DFT results

TbNb6Sn6 (P6/mmm, hexagonal)
functional: DFT-r2SCAN
bare intraband plasma frequency ħω_p: 2.32 eV
lowest principal unscreened plasma frequency: 2.03 eV
lowest bulk plasmon energy: 17.14 eV
fraction of incident sunlight absorbed by an opaque specimen: 45 %
daylight transmittance of a 10 nm film: 25 %
energy width ΔE of the hyperbolic window: 0.00 eV

TaNb4Au (P2/m, monoclinic)
functional: DFT-r2SCAN
bare intraband plasma frequency ħω_p: 5.00 eV
lowest principal unscreened plasma frequency: 4.30 eV
lowest bulk plasmon energy: 14.47 eV
plasmonic quality factor −ε_1/ε_2 at 633 nm: 0.33
fraction of incident sunlight absorbed by an opaque specimen: 33 %
daylight transmittance of a 10 nm film: 18 %

Sc3ZrC2Sb2 (P3m1)
functional: DFT-r2SCAN
bare intraband plasma frequency ħω_p: 4.34 eV
lowest principal unscreened plasma frequency: 2.17 eV
lowest bulk plasmon energy: 17.39 eV
plasmonic quality factor −ε_1/ε_2 at 633 nm: 0.11
fraction of incident sunlight absorbed by an opaque specimen: 44 %
daylight transmittance of a 10 nm film: 35 %

TiPd5Au4 (C2/m)
functional: DFT-r2SCAN
bare intraband plasma frequency ħω_p: 3.71 eV
lowest principal unscreened plasma frequency: 3.19 eV
plasmonic quality factor −ε_1/ε_2 at 633 nm: 0.58
fraction of incident sunlight absorbed by an opaque specimen: 33 %
daylight transmittance of a 10 nm film: 21 %
energy width ΔE of the hyperbolic window: 0.00 eV

Ca2Ni4PtAs3 (P-4m2, tetragonal)
functional: DFT-r2SCAN
bare intraband plasma frequency ħω_p: 4.04 eV
lowest principal unscreened plasma frequency: 2.64 eV
lowest bulk plasmon energy: 15.64 eV
plasmonic quality factor −ε_1/ε_2 at 633 nm: 0.38
fraction of incident sunlight absorbed by an opaque specimen: 41 %
daylight transmittance of a 10 nm film: 34 %

Y4Ag2In5 (P2/m, monoclinic)
functional: DFT-r2SCAN
bare intraband plasma frequency ħω_p: 3.90 eV
lowest principal unscreened plasma frequency: 3.14 eV
lowest bulk plasmon energy: 12.22 eV
plasmonic quality factor −ε_1/ε_2 at 633 nm: 0.07
fraction of incident sunlight absorbed by an opaque specimen: 41 %
daylight transmittance of a 10 nm film: 29 %

BaIn6Ga2 (P4/mmm, tetragonal)
functional: DFT-r2SCAN
bare intraband plasma frequency ħω_p: 5.53 eV
lowest principal unscreened plasma frequency: 4.38 eV
lowest bulk plasmon energy: 11.17 eV
plasmonic quality factor −ε_1/ε_2 at 633 nm: 0.82
fraction of incident sunlight absorbed by an opaque specimen: 22 %
daylight transmittance of a 10 nm film: 14 %

ScSnTe (P4/nmm, tetragonal)
functional: r²SCAN+rVV10
bare intraband plasma frequency ħω_p: 4.81 eV
lowest principal unscreened plasma frequency: 2.42 eV
lowest bulk plasmon energy: 16.01 eV
fraction of incident sunlight absorbed by an opaque specimen: 47 %
daylight transmittance of a 10 nm film: 27 %
energy width ΔE of the hyperbolic window: 0.29 eV

AuGa (I4/mcm, tetragonal)
functional: DFT-r2SCAN
bare intraband plasma frequency ħω_p: 3.74 eV
lowest principal unscreened plasma frequency: 3.17 eV
lowest bulk plasmon energy: 11.37 eV
fraction of incident sunlight absorbed by an opaque specimen: 44 %
daylight transmittance of a 10 nm film: 15 %
energy width ΔE of the hyperbolic window: 0.00 eV

MgAg6Sn2 (P4_2/mnm, tetragonal)
functional: DFT-r2SCAN
bare intraband plasma frequency ħω_p: 5.60 eV
lowest principal unscreened plasma frequency: 5.51 eV
lowest bulk plasmon energy: 9.43 eV
plasmonic quality factor −ε_1/ε_2 at 633 nm: 0.78
fraction of incident sunlight absorbed by an opaque specimen: 27 %
daylight transmittance of a 10 nm film: 23 %

TaNbGe2As2 (P4mm, tetragonal)
functional: DFT-r2SCAN
bare intraband plasma frequency ħω_p: 2.56 eV
lowest principal unscreened plasma frequency: 2.27 eV
lowest bulk plasmon energy: 19.76 eV
fraction of incident sunlight absorbed by an opaque specimen: 52 %
daylight transmittance of a 10 nm film: 20 %
energy width ΔE of the hyperbolic window: 0.00 eV

ScMgZrAl (F-43m, cubic)
functional: DFT-r2SCAN
bare intraband plasma frequency ħω_p: 2.71 eV
lowest bulk plasmon energy: 4.94 eV
width of the transparency window above the plasmon: 0.00 eV
plasmonic quality factor −ε_1/ε_2 at 633 nm: 0.22
fraction of incident sunlight absorbed by an opaque specimen: 43 %
daylight transmittance of a 10 nm film: 25 %

Ir4PdIn5 (P4/mmm)
functional: DFT-r2SCAN
bare intraband plasma frequency ħω_p: 5.74 eV
lowest principal unscreened plasma frequency: 5.38 eV
lowest bulk plasmon energy: 14.67 eV
fraction of incident sunlight absorbed by an opaque specimen: 43 %
daylight transmittance of a 10 nm film: 34 %
energy width ΔE of the hyperbolic window: 0.00 eV

Ba2Cu3 (R-3m, rhombohedral)
functional: DFT-r2SCAN
bare intraband plasma frequency ħω_p: 3.41 eV
lowest principal unscreened plasma frequency: 3.34 eV
lowest bulk plasmon energy: 6.94 eV
plasmonic quality factor −ε_1/ε_2 at 633 nm: 0.35
fraction of incident sunlight absorbed by an opaque specimen: 45 %
daylight transmittance of a 10 nm film: 48 %

YScTa2Ge2 (P4mm, tetragonal)
functional: DFT-r2SCAN
bare intraband plasma frequency ħω_p: 3.54 eV
lowest principal unscreened plasma frequency: 2.13 eV
lowest bulk plasmon energy: 17.22 eV
fraction of incident sunlight absorbed by an opaque specimen: 50 %
daylight transmittance of a 10 nm film: 25 %
energy width ΔE of the hyperbolic window: 0.00 eV

Ti5Co (Cmcm, orthorhombic)
functional: DFT-r2SCAN
bare intraband plasma frequency ħω_p: 2.56 eV
lowest principal unscreened plasma frequency: 2.24 eV
lowest bulk plasmon energy: 16.80 eV
plasmonic quality factor −ε_1/ε_2 at 633 nm: 0.07
fraction of incident sunlight absorbed by an opaque specimen: 40 %
daylight transmittance of a 10 nm film: 20 %

CaYGa2 (Amm2, orthorhombic)
functional: DFT-r2SCAN
bare intraband plasma frequency ħω_p: 2.56 eV
lowest principal unscreened plasma frequency: 1.19 eV
lowest bulk plasmon energy: 12.84 eV
fraction of incident sunlight absorbed by an opaque specimen: 49 %
daylight transmittance of a 10 nm film: 30 %
energy width ΔE of the hyperbolic window: 0.04 eV

TaRhGe (Pnma)
functional: DFT-r2SCAN
bare intraband plasma frequency ħω_p: 1.56 eV
lowest principal unscreened plasma frequency: 1.39 eV
lowest bulk plasmon energy: 22.20 eV
fraction of incident sunlight absorbed by an opaque specimen: 44 %
daylight transmittance of a 10 nm film: 18 %
energy width ΔE of the hyperbolic window: 0.00 eV

PdCu4Zn15 (P4/mmm, tetragonal)
functional: DFT-r2SCAN
bare intraband plasma frequency ħω_p: 8.24 eV
lowest principal unscreened plasma frequency: 7.78 eV
lowest bulk plasmon energy: 12.41 eV
plasmonic quality factor −ε_1/ε_2 at 633 nm: 0.98
fraction of incident sunlight absorbed by an opaque specimen: 21 %
daylight transmittance of a 10 nm film: 20 %

ScMgAl4 (F-43m, cubic)
functional: DFT-r2SCAN
bare intraband plasma frequency ħω_p: 5.32 eV
lowest bulk plasmon energy: 14.62 eV
plasmonic quality factor −ε_1/ε_2 at 633 nm: 0.42
fraction of incident sunlight absorbed by an opaque specimen: 31 %
daylight transmittance of a 10 nm film: 19 %
mean ε2 over 800–2500 nm (interband only, no Drude term): 54

Mg3Ag3AuZn2 (P-62m)
functional: DFT-r2SCAN
bare intraband plasma frequency ħω_p: 6.28 eV
lowest principal unscreened plasma frequency: 5.66 eV
lowest bulk plasmon energy: 9.17 eV
plasmonic quality factor −ε_1/ε_2 at 633 nm: 1.3
fraction of incident sunlight absorbed by an opaque specimen: 21 %
daylight transmittance of a 10 nm film: 25 %

PdPt5Bi (P4/mmm, tetragonal)
functional: DFT-r2SCAN
bare intraband plasma frequency ħω_p: 5.69 eV
lowest principal unscreened plasma frequency: 4.96 eV
lowest bulk plasmon energy: 23.31 eV
plasmonic quality factor −ε_1/ε_2 at 633 nm: 0.62
fraction of incident sunlight absorbed by an opaque specimen: 27 %
daylight transmittance of a 10 nm film: 20 %

Y3PtAl3Ge2 (P-62m, hexagonal)
functional: DFT-r2SCAN
bare intraband plasma frequency ħω_p: 3.14 eV
lowest principal unscreened plasma frequency: 2.76 eV
lowest bulk plasmon energy: 15.27 eV
fraction of incident sunlight absorbed by an opaque specimen: 50 %
daylight transmittance of a 10 nm film: 21 %
energy width ΔE of the hyperbolic window: 0.04 eV

Ag3Zn3Ga2 (C2/m)
functional: DFT-r2SCAN
bare intraband plasma frequency ħω_p: 7.76 eV
lowest principal unscreened plasma frequency: 7.41 eV
lowest bulk plasmon energy: 11.59 eV
plasmonic quality factor −ε_1/ε_2 at 633 nm: 1.1
fraction of incident sunlight absorbed by an opaque specimen: 20 %
daylight transmittance of a 10 nm film: 18 %